First-principles data

When the reaction RuOF3* → RuOF2* + F* on Ru(0001) is calculated with harmonic transition-state theory on r²SCAN+rVV10//rev-vdW-DF2 (remark: the same calculation in rev-vdW-DF2 missed its lab check on barriers), the log10 of the forward rate constant in s⁻¹ (200 °C) is 7.4, the log10 of the forward rate constant in s⁻¹ (300 °C) is 8.3, the log10 of the forward rate constant in s⁻¹ (400 °C) is 8.9 and the log10 of the backward rate constant in s⁻¹ (300 °C, per site at unit coverages) is 6.4.